First-principles data

r²SCAN run on Mn2CoRu (No. 123) finished: mean Bader charge (Mn) = 0.56 e, mean Bader charge (Co) = -0.46 e, mean Bader charge (Ru) = -0.66 e
r²SCAN run on LaMg3Rh8 (No. 160) finished: interband ε2 (0.5 eV) = 77, interband ε2 (0.75 eV) = 64, interband ε2 (1 eV) = 61, interband ε2 (1.25 eV) = 54, interband ε2 (1.5 eV) = 44, interband ε2 (2 eV) = 20